First-principles data

Within r²SCAN, Pt2Pd2Cd (Immm) is found to have a near-Fermi-level density of states (DOS, window half-width ≈ 0.4 eV) of 0.980 states/eV per atom and a highest phonon frequency at q = 0 for the cell used in the calculation of 204.8 cm-1. orthorhombic IrTi₂Si₂ (Immm) was studied in HISS, where its near-Fermi-level density of states (DOS, window half-width ≈ 0.4 eV) equals 0.514 states/eV per atom. Within BEEF-vdW, orthorhombic PdSc₃ (Immm) is found to have a near-Fermi-level density of states (DOS, window half-width ≈ 0.4 eV) of 1.131 states/eV per atom. Within PBEsol+SOC, L10 MnIr (+2.25% [001] uniaxial strain) is found to have a near-Fermi-level density of states (DOS, window half-width ≈ 0.4 eV) of 1.114 states/eV per atom, a maximum spin magnetic moment on a single atom of 2.586 μB and a largest orbital moment magnitude on any atom of 0.085 μB.